When HgZnSe2 (space group Ibam) is calculated with r²SCAN, the crystal density is 6.87 g/cm^3 and the cohesion energy is 2.24 eV atom⁻¹.